* P2-type sodium cobalt oxide: DFT-r2SCAN mean atomic volume 9 Å³ per atom
* (10-10) intermetallic La<sub>2</sub>Zn<sub>3</sub>Al<sub>6</sub> surface (P-62m), 6.7 Å film: DFT-r2SCAN average nearest-neighbor distance 2.679 Å, slab thickness between the outermost nuclei 5.194 Å, shortest interatomic distance 2.550 Å